DFT results

* CoB (Cmcm, no. 63): mBEEF N(E) within ~0.4 eV of EF 0.384 states/eV per atom
* Ca2Ni4ZnP3 (C222, no. 21): DFT-r2SCAN N(E) within ~0.4 eV of EF 0.513 states/eV per atom